When Cu1 Ge2 Pt3 Sc3 (P-62m) is calculated with HISS, the density of states within about 0.2 eV of the Fermi level is 0.324 states/eV per atom. We ran r2SCAN+rVV10 on the (10-10) surface of C14 TiCr2 (P63/mmc) (8.4 Å film) and found that its density of states within about 0.2 eV of the Fermi level is 1.103 states/eV per atom. When Ta1 Zn8 (I4/mmm) is calculated with DFT-PBEsol, the density of states within about 0.2 eV of the Fermi level is 0.392 states/eV per atom. When the (10-11) surface of AgSnBi (R-3m) (11.5 Å film) is calculated with DFT-HSE06, the density of states within about 0.2 eV of the Fermi level is 0.330 states/eV per atom. We ran DFT-PBEsol on the (100) face of Ru1 V7 (I4/mmm) (6.3 Å film) and found that its density of states within about 0.2 eV of the Fermi level is 1.335 states/eV per atom. When the (10-11) surface of Pd4Cu3Al2 (P-3m1) (9.9 Å film) is calculated with DFT-HSE06 (remark: doubtful), the density of states within about 0.2 eV of the Fermi level is 0.298 states/eV per atom. When the (001) face of In1 Ti8 (I4/mmm) (5.9 Å film) is calculated with HISS, the density of states within about 0.2 eV of the Fermi level is 0.512 states/eV per atom. We ran DFT-r2SCAN on the (11-20) face of Al1 Au6 La2 (P-3m1) (9.4 Å film) and found that its density of states within about 0.2 eV of the Fermi level is 0.412 states/eV per atom.